DFT results

## cubic BN [No. 216], substitutional vanadium on the B site, charge 0, spin 1, about Td symmetry, nucleus: B with 4 N at 1.56 Å, 3.61 Å from the atom with the most spin, mean of 6 alike
HSE results
CQ(¹¹B): -0.05 MHz
net unpaired spin inside the atomic Voronoi polyhedron: 0.000 electrons